When SnMnCa (P-62m) is calculated with r²SCAN, the net spin moment is 0.00 μB/atom. We ran r²SCAN on CuV (Cmme) and found that its ρ_calc is 7.71 g/cm3, its E_compound − E_competing phases is 25 meV/atom, its cohesive energy is 4.26 eV atom⁻¹ and its DOS(E_F) is 0.82 per eV per atom. When molybdenum sesquisulfide (Fmm2) is calculated with rev-vdW-DF2, the formation energy from the elements is -0.29 eV atom⁻¹. In experiments on Mo2S3 (P21/m), the formation enthalpy is -98 kcal/mol (298 K). We ran r2SCAN+rVV10 on wurtzite beryllium selenide (P63mc) and found that its calculated lowest direct bandgap is 4.60 eV. Experimentally, BeSe (zincblende, F-43m) has a smallest direct gap of 5.5 eV (direct gap at zone centre). When Au3CuNbAs2 (P-6) (NSP calculation) is calculated with r2SCAN+rVV10, the V/N is 17.7 Å^3/atom. When La3Si3Sb (P-1) is calculated with r²SCAN, the formation energy from the elements is -0.92 eV atom⁻¹. When InTiCo2 (P63/mmc) is calculated with r²SCAN, the modulus of rigidity is 49 GPa and the E-modulus is 132 GPa. When Y2Sr2Se5 (P4/mmm) is calculated with r²SCAN, the net spin moment is 0.00 μB/atom. We ran r²SCAN on SnAg3K4F14 (R-3m) and found that its net magnetization per magnetic atom after relaxation of the spin directions is 0.00 Bohr magnetons. When TiCu2O5 (P-1) is calculated with r²SCAN, the maximum on-site magnetic moment is 0.39 Bohr magnetons, the saturation magnetic polarisation J_s is 0.00 T, the modulus of the electron spin polarization P(E_F) is 0.00 % and the energy of the lowest non-ferromagnetic order relative to the ferromagnetic state is -10 meV per magnetic atom. When the In4BeZn2Te9 (001) surface (C2) is calculated with r2SCAN+rVV10, the surface energy per unit area is 0.52 J m⁻². When ZnSr2SeO6 (R-3m) is calculated with r²SCAN, the V/N is 12.1 Å^3/atom.